formula & system & functional & remark & activation energy from the adsorbed reactant [eV] \\
\hline
Mo(PF$_3$)$_6$(a) → Mo(PF$_3$)$_5$(a) + PF$_3$(a) on Mo(110) precovered with 8.0 × 10¹⁴ CO/cm² & 1.75 nm² of surface per periodic cell & RPBE//rev-vdW-DF2 & the reactant is unbound in this method, so this means little & 1.52 \\